Calculated properties

Task: estimate the r2SCAN meta-GGA result for La2ZnRhO6 (space group R-3).
Answer: m(Rh) 0.52 μ_B